Formula  Space group  Theory  Atomic volume [Å3/atom]
Sn2S2TeSe  Pmc21  r²SCAN+D3(BJ)  26.5